| Formula | Symmetry | System | Method | Result |
|---|---|---|---|---|
| CuLiO₂ | P4₁2₁2 | - | r2SCAN+rVV10 | atomic volume 8.7 Å³/atom |
| Bi(HCO₂)₃ | R3m | - | r²SCAN | net magnetic moment μ 0.00 μB per atom |
| TiLi₂Rb₂Te₄ | P4₂/mcm | temperature: 300 | r2SCAN+rVV10 | phonon thermal conductivity κ_ph in the direction where it is highest, from the Boltzmann equation with r2SCAN at 300 K 0.58 W m-1 K-1; lattice thermal conductivity along the least conductive direction at 300 K (BTE, r2SCAN) 0.45 W m-1 K-1; ratio of largest to smallest principal lattice thermal conductivity at 300 K from the phonon Boltzmann equation at the r²SCAN level 1.28; isotopically pure average lattice thermal conductivity at 300 K (r2SCAN, BTE) 0.55 W m-1 K-1; mean fractional phonon linewidth ⟨Γ/ω⟩ at T = 300 K from vdW-corrected r²SCAN 3.3 %; wave-like tunneling fraction of the lattice thermal conductivity at 300 K from r2SCAN with van der Waals corrections 15 % |
| double perovskite barium indium tantalate | - | - | r²SCAN | formation energy from the elements -2.98 eV per atom |
| NiAs-type BeTe | P63/mmc | (11-20) surface | r²SCAN | surface energy 0.05 J/m² |
| Ru₃Mg₄B₅ | C2 | - | r²SCAN | atomic volume 12.2 Å³/atom |
| Pb3UO6 | Pnma | - | HSE06 | computed minimum vertical gap between the valence and conduction bands 2.84 eV |
| Mo₂WSe₆ | P-6m2 | - | r2SCAN+D4 | m*_DOS,e 3.18 m_e; minimum interband spacing to the next-higher band over near-edge electron states 0.01 eV; effective electron mass m_n* in the direction of lowest mass 0.63 m_e; electron effective mass in the heaviest direction 4.05 m_e; CB to CB+1 separation ΔE at the CBM k-point 0.01 eV; hole DOS mass 2.19 m_e |
| Fe₂NaAs₂ | I4/mmm | no spin | r²SCAN | calculated density 5.89 g/cm³; atomisation energy per atom 3.30 eV per atom; DOS(E_F) 0.732 per eV per atom |
| Co₃Te₄ | C2/m | - | r2SCAN+rVV10 | net magnetic moment μ 0.00 μB per atom |
| Cu₂KS₂ | P-3m1 | - | r2SCAN+rVV10 | calculated density 4.06 g/cm³; formation energy with respect to competing phases 36 meV/atom; atomisation energy per atom 3.74 eV per atom; DOS(E_F) 0.69 per eV per atom |
| C14 Laves phase BaNa₂ | - | - | linear response in PBEsol | electron-phonon coupling constant λ 0.15 |